Simulation summary

[DFT-r2SCAN] amorphous InGaZnO4 (cooled at 3 K/ps), O atom (bonded to 2 Ga and 2 Zn; 2.30 Å from the defect) at an O vacancy holding one H (charge +1; as H on metal; the missing O was bonded to 1 Ga and 2 Zn; nearest metals Ga at 1.5 Å, Zn at 2.0 Å, Zn at 2.6 Å, Ga at 2.9 Å and Ga at 2.9 Å) (remark: such values missed their lab check; a learned potential made the glass; includes a lasting rearrangement of the glass): electric quadrupole coupling constant C_Q of the O-17 nucleus = 3.35 MHz, η (EFG) = 0.84